In2PbMgCl6 (R-3) was studied in MACE-MPA-0 (machine-learned potential), where its lowest optical phonon at the zone centre (negative if imaginary) equals 36.21 cm⁻¹.